DFT results

| Compound | Space group | Case | Theory | Remark | Result |
|---|---|---|---|---|---|
| zinc polonide | F4̄3m, #216 | - | DFT-LDA | - | bulk modulus 43 GPa |
| Ru₂HfVN₄ | R3m, #160 | - | DFT (PBEsol) | - | density of states within about 0.2 eV of the Fermi level 0.441 states/eV per atom; spin polarisation near the Fermi level 81.94 % |
| SrGeP₂O₈ | C2/m, #12 | (001) biaxial strain, ε = +2.4% | r2SCAN meta-GGA | - | median energy of the optical transitions 12.79 eV; energy relative to the unstrained cell 9.717 meV/atom; mean in-plane stress, positive in tension 5.545 GPa |
| Ag₃AuSb₄Te₄ | P1̄, #2 | P1̄ configuration, 33% heteroatomic pairs | DFT (PBEsol) | - | formation energy 0.00 eV/atom |
| Ba₃MnSb₂O₆ | P3̄m1, #164 | under 3 GPa | PBEsol+SOC | - | magnetic moment 0.37 μB/atom |
| FePd₅Sb | P4/mmm, #123 | uniaxial strain ε = -1.5% along [110] | r2SCAN meta-GGA | - | density of states within about 0.4 eV of the Fermi level 0.387 states/eV per atom; largest spin moment on one atom 3.562 μB |
| Ca₂MgPt₄Ge₃ | P4̄m2, #115 | - | DFT (PBEsol) | without LO-TO splitting | highest zone-center phonon 295 cm-1 |
| La4N2O3 | C2/m | +0.8% biaxial strain in the (001) plane | HSE06 hybrid DFT | - | theoretical band gap 2.73 eV |
| GaAl₃SbAs₃ | P3m1, #156 | - | DFT (PBEsol) | - | elastic constant C44 28.01 GPa; Poisson's ratio (Hill average) 0.278; Vickers hardness (empirical estimate) 5.099 GPa; longitudinal speed of sound in a polycrystal 5.094 km/s; transverse speed of sound in a polycrystal 2.827 km/s; elastic Debye temperature 323.1 K |
| CH₃Cl | Cmc2₁, #36 | under 6 GPa | optB88-vdW | - | theoretical band gap 5.11 eV |
| Y₄P₃Bi | Pm3̄m, #221 | under 0.5 GPa | r2SCAN meta-GGA | - | reflectance at 589 nm 36.28 %; refractive index at 589 nm 3.268; extinction coefficient at 589 nm 1.516; refractive index at 193 nm 1.687; extinction coefficient at 193 nm 2.050 |
| Hg2SeTe | Cm | - | PBE0 | doubtful: the k-mesh, or the interpolation on it, may be too coarse | theoretical band gap 0.64 eV |